[PBEsol, from the optical spectrum] LuIr₂Be₂ [I4/mmm], wavelength: 633, thickness: 10: free-carrier plasma energy = 4.42 eV
[r²SCAN, for the best-conducting or the mean polarisation] PdIn₂Sn₂ [P4bm]: Epl of the lowest plasmon mode (best-conducting or average polarization) = 12.64 eV
[r²SCAN+rVV10] Na₂SnF₆ (sodium hexafluorostannate) [Fddd]: formation enthalpy = -2.93 eV per atom
[r²SCAN+U] AgMnIO₆ [R3] (remark: the magnetic order is undecided): site magnetic moment (max.) = 2.65 μ_B, magnetic polarization J = 0.29 T, E(lowest non-FM order) − E(FM) = 0.1 meV per magnetic atom
[r²SCAN+rVV10] CaEuSnCl6 [P312]: crystallographic density Dx = 3.30 g/cc, atomisation energy per atom = 3.98 eV per atom
[HSE] AgHg₂AlSe₄ [I4̄2m]: calculated VBM–CBM gap = 0.98 eV
[r²SCAN] Na₃VO₄ (sodium orthovanadate) [Pmn2₁], temperature: 300: proportion of heat-carrying phonon scattering due to four-phonon interactions in an r2SCAN BTE calculation at 300 K = 19 %, MFP below which phonons contribute 50% of κ_lat at 300 K (r²SCAN, BTE) = 20.4 nm
[r²SCAN+U] double perovskite NiMnIn₂O₆: smallest energy separation to the next band among states near the valence band maximum = 0.00 eV, hole effective mass in the lightest direction = 1.00 m_0, hole effective mass in the heaviest direction = 11.05 m_0, splitting between the top two valence bands at the VBM = 0.16 eV, energy of the lowest opposite-spin conduction state above the conduction band minimum = 0.48 eV, magnitude of the exchange splitting of the valence band edge = 0.64 eV